{"compound": "Ge2Mg2Se3Te", "space_group": "Cm", "method": "PBEsol", "strong optical absorption onset E_onset at 10 μm⁻¹ [eV]": 1.396, "R at 589 nm [%]": 56.85, "n at 589 nm": 4.779, "extinction coefficient at 589 nm": 3.302, "n at 193 nm": 1.670, "extinction coefficient at 193 nm": 2.070}
{"compound": "Mg8N4HF3", "space_group": "R-3m", "method": "r2SCAN", "strong optical absorption onset E_onset at 10 μm⁻¹ [eV]": 4.090, "R at 589 nm [%]": 11.48, "n at 589 nm": 2.025, "extinction coefficient at 589 nm": 0.000, "n at 193 nm": 2.040, "extinction coefficient at 193 nm": 0.680}
{"compound": "ZnIn2GeN4", "space_group": "Fmm2", "method": "r2SCAN", "strong optical absorption onset E_onset at 10 μm⁻¹ [eV]": 2.611, "R at 589 nm [%]": 19.09, "n at 589 nm": 2.515, "extinction coefficient at 589 nm": 0.277, "n at 193 nm": 2.269, "extinction coefficient at 193 nm": 1.196}
{"compound": "IrP2", "space_group": "P21/c", "method": "HSE06", "strong optical absorption onset E_onset at 10 μm⁻¹ [eV]": 2.548, "R at 589 nm [%]": 36.17, "n at 589 nm": 4.017, "extinction coefficient at 589 nm": 0.038, "n at 193 nm": 2.564, "extinction coefficient at 193 nm": 2.578}
{"compound": "Yb6O6Se2S", "space_group": "P-31m", "method": "M11", "strong optical absorption onset E_onset at 10 μm⁻¹ [eV]": 9.563, "R at 589 nm [%]": 9.672, "n at 589 nm": 1.903, "extinction coefficient at 589 nm": 0.000, "n at 193 nm": 2.089, "extinction coefficient at 193 nm": 0.000}
{"compound": "AlIn5Ga6O18", "space_group": "P1", "method": "PBEsol", "strong optical absorption onset E_onset at 10 μm⁻¹ [eV]": 3.335, "R at 589 nm [%]": 11.62, "n at 589 nm": 2.034, "extinction coefficient at 589 nm": 0.007, "n at 193 nm": 1.859, "extinction coefficient at 193 nm": 0.552}
{"compound": "Pb8Se3Te2S3", "space_group": "P2/m", "method": "LAK", "strong optical absorption onset E_onset at 10 μm⁻¹ [eV]": 1.882, "R at 589 nm [%]": 47.19, "n at 589 nm": 5.218, "extinction coefficient at 589 nm": 0.924, "n at 193 nm": 0.824, "extinction coefficient at 193 nm": 1.389}
{"compound": "CaHF", "space_group": "F-43m", "method": "r²SCAN0", "strong optical absorption onset E_onset at 10 μm⁻¹ [eV]": 7.555, "R at 589 nm [%]": 4.929, "n at 589 nm": 1.571, "extinction coefficient at 589 nm": 0.000, "n at 193 nm": 1.803, "extinction coefficient at 193 nm": 0.000}
{"compound": "Zn4As5P3", "space_group": "P1", "method": "r2SCAN", "strong optical absorption onset E_onset at 10 μm⁻¹ [eV]": 2.136, "R at 589 nm [%]": 36.84, "n at 589 nm": 4.045, "extinction coefficient at 589 nm": 0.406, "n at 193 nm": 1.713, "extinction coefficient at 193 nm": 2.571}
{"compound": "SrMoF6", "space_group": "C2", "method": "r2SCAN", "strong optical absorption onset E_onset at 10 μm⁻¹ [eV]": 5.257, "R at 589 nm [%]": 4.523, "n at 589 nm": 1.540, "extinction coefficient at 589 nm": 0.000, "n at 193 nm": 1.723, "extinction coefficient at 193 nm": 0.422}
{"compound": "Ca3SbBr3", "space_group": "Pm-3m", "method": "SCAN", "strong optical absorption onset E_onset at 10 μm⁻¹ [eV]": 2.490, "R at 589 nm [%]": 20.27, "n at 589 nm": 2.620, "extinction coefficient at 589 nm": 0.201, "n at 193 nm": 2.051, "extinction coefficient at 193 nm": 0.832}
{"compound": "Ag3TeSe2SF", "space_group": "Cm", "method": "r2SCAN", "strong optical absorption onset E_onset at 10 μm⁻¹ [eV]": 1.677, "R at 589 nm [%]": 28.54, "n at 589 nm": 2.840, "extinction coefficient at 589 nm": 1.073, "n at 193 nm": 2.085, "extinction coefficient at 193 nm": 0.939}
{"compound": "NaAgAlBS4", "space_group": "C2", "method": "DSH", "strong optical absorption onset E_onset at 10 μm⁻¹ [eV]": 4.806, "R at 589 nm [%]": 15.68, "n at 589 nm": 2.311, "extinction coefficient at 589 nm": 0.000, "n at 193 nm": 2.847, "extinction coefficient at 193 nm": 1.045}
{"compound": "CoAsP", "space_group": "P21/c", "method": "HSE06", "strong optical absorption onset E_onset at 10 μm⁻¹ [eV]": 1.499, "R at 589 nm [%]": 44.40, "n at 193 nm": 1.994, "extinction coefficient at 193 nm": 2.767}
{"compound": "LaBiO2IBr", "space_group": "Imm2", "method": "r²SCAN+rVV10", "strong optical absorption onset E_onset at 10 μm⁻¹ [eV]": 3.593, "R at 589 nm [%]": 18.22, "n at 589 nm": 2.490, "extinction coefficient at 589 nm": 0.000, "n at 193 nm": 1.767, "extinction coefficient at 193 nm": 1.648}
{"compound": "Cs2H2SSe", "space_group": "P-1", "method": "PBE0", "strong optical absorption onset E_onset at 10 μm⁻¹ [eV]": 5.263, "R at 589 nm [%]": 6.618, "n at 589 nm": 1.693, "extinction coefficient at 589 nm": 0.000, "n at 193 nm": 1.971, "extinction coefficient at 193 nm": 0.511}